{"formula": "Co2Ni3Ru3Ge2Si6", "sg": "P1", "xc": "hybrid DFT (HSE06)", "remark": "doubtful: it includes the strain energy of another functional's geometry", "energy of mixing from CoNi3GeSi3 and CoRu3GeSi3 in the R3 structure [meV/atom]": -16.03}